DFT (PBEsol) run on SnSi6Ge7 in C2 finished: bulk modulus = 76 GPa